Calculated properties

1. bare RuAl(110) surface, surface Ru atom (bonded to 6 Al and 4 Ru, and to Cl of the adsorbate; 0.1 Å above the adsorbate-free surface's top heavy atom; one of 3 alike) beside reacted TaCl5 (split into Cl4Ta (on Al and Ru) and Cl (on Al and Ru)), coverage 1.00 per nm²: r2SCAN+rVV10 (remark: other products may be lower) shortest Ru–Al bond length 2.57 angstrom, maximum Ru–Al bond length 2.64 angstrom, min. Ru-Ru bond distance 2.86 angstrom, d_max(Ru–Ru) 3.04 angstrom, Ru–Cl(ads) bond length 2.48 angstrom